DFT results

Compound, Symmetry, Case, Theory, Remark, Result, measured
Ag2F3, R-3c, -, DFT-PBEsol, -, density of states within about 0.2 eV of the Fermi level 1.082 states/eV per atom, -
beta-quartz SiO2, -, uniaxial [1-100] strain of +1.5%, DFT (r2SCAN), doubtful, hole mass (harmonic mean over directions) 2.457 m_e, -
Hf2ZrTiO8, I-42m, "biaxial ε∥ = +1%, (001) plane", MACE-MPA-0 (machine-learned potential), -, "energy relative to the unstrained cell 3.527 meV/atom; mean in-plane stress, positive in tension 4.982 GPa", -
Al2B2N3As, Pmm2, -, PBE+D3(BJ), -, mean electron mass 0.31 m_e, -
NiCl2, -, "isolated sheet, biaxial in-plane strain ε = -1.2%", PET-OMat-S (machine-learned potential), -, "energy relative to the unstrained cell 2.095 meV/atom; mean in-plane stress, positive in tension -0.811 N/m", -
Zn2SeTe, R3m, "biaxial ε∥ = +1.5%, (0001) plane", GW (G0W0 from PBE), -, calculated smallest direct gap 1.424 eV, "unstrained ZnSe0.5Te0.5 (alloy, F-43m): band gap = 2.3 eV"
Pb3BrI5, P3m1, -, rVV10, -, mean electron mass 0.40 m_e, -
B2 CoFe, -, -, DFT (r2SCAN), -, net moment 2.4 μB/atom, "saturation moment per atom = 2.35 μB (CsCl type (B2), atomically ordered)"
TiNbV2N4, P3m1, "biaxial ε∥ = -3%, (0001) plane", PET-OMat-S (machine-learned potential), -, volume 11 Å³/atom, -
Rb4Br3Cl, Im-3m, -, DFT-PBEsol, -, volume 33 Å³/atom, -
SbNbO4, P21/c, P-1 before relaxation, DFT (LDA), -, calculated smallest direct gap 2.156 eV, SbNbO4 (Pna21): band gap = 3.1 eV (powder)
SnSiGe2O8, P-1, -, BLYP, -, mean electron mass 0.22 m_e, -
Al2SeS, Pmn21, -, DFT-PBEsol, without LO-TO splitting, top optical phonon 467 cm-1, -
In2GaAlO6, R3, -, DFT (r2SCAN), -, mean electron mass 0.24 m_e, -
In3Ga3N4As2, Cm, "+3% biaxial strain in the (001) plane, other dimensions held", PET-OMat-S (machine-learned potential), -, "energy relative to the unstrained cell 11.97 meV/atom; mean in-plane stress, positive in tension 2.532 GPa", -
NbSi, Cmmm, -, WC, -, volume 16 Å³/atom, -
GeS, R3m, "biaxial ε∥ = -0.75%, (0001) plane", DFT (r2SCAN), doubtful: it relaxed to a cell whose proportions differ from the given one's by over 8%, "energy relative to the unstrained cell 0.267 meV/atom; mean in-plane stress, positive in tension -0.267 GPa", -
W3Ni2Al4, C222, -, SevenNet-l3i5 (machine-learned potential), -, energy of formation 0.0 eV/atom, -
Sn2HfGeSb4, Cm, -, DFT-PBE, -, volume 37 Å³/atom, -
anatase HfO2, -, -, DFT-PBE, -, lowest optical phonon at the zone centre (negative if imaginary) 114.5 cm⁻¹, -
MgAlCH, P4/mmm, "uniaxial [110] strain of +1.5%, laterally clamped", RPBE, -, lowest optical phonon at the zone centre (negative if imaginary) 184.3 cm⁻¹, -
NbSiP, P4/nmm, -, DFT-PBEsol, -, lowest optical phonon at the zone centre (negative if imaginary) 107.9 cm⁻¹, -
Ti2CN, P4/mmm, uniaxial [100] strain of -1.6%, PET-MAD-S 1.6 (machine-learned potential), without LO-TO splitting, top optical phonon 572 cm-1, -
marshite (CuI), -, -, GW (G0W0 from PBE), -, calculated smallest direct gap 1.876 eV, "band gap = 3.1 eV (γ, direct)"